First-principles data

Crystal; Method; Remark; Adatom adsorption energy, E_ads = E(slab+atom) − E(slab) − E(atom) [eV]
single Ag atom adsorbed on Ir(110); PBEsol; the same calculation in r2SCAN+rVV10 missed its lab check on metal adatoms; -3.455
single Mn adatom on 3% biaxially tensile-strained Pt(111); r2SCAN+rVV10; "this method missed its lab check on metal adatoms; the slab's magnetism may be an artefact"; -4.364
single Mn adatom on 3% biaxially tensile-strained W(110); PBEsol; "the same calculation in r2SCAN+rVV10 missed its lab check on metal adatoms; functionals disagree on its spin"; -4.013
a single Mo adatom on monolayer h-BN under 1.5% of biaxial tension; r2SCAN+rVV10; this method missed its lab check on metal adatoms; -0.254
a single Ge adatom on Ru(10-10); PBEsol; not checked against measurements; -5.973
isolated Ti(ads) on biaxially strained Al(111) (ε = −1.5%, compressive); PBEsol; the same calculation in r2SCAN+rVV10 missed its lab check on metal adatoms; -3.725
a single W adatom on Cu(100) with a quarter monolayer of S; PBEsol; "the same calculation in r2SCAN+rVV10 missed its lab check on metal adatoms; the adatom is metastable, as it's lower once it enters or rearranges the surface; the added element's arrangement is assumed"; -5.521
Ti adatom on bare WC(0001), W-terminated; RPBE; the same calculation in r2SCAN+rVV10 missed its lab check on metal adatoms; -4.286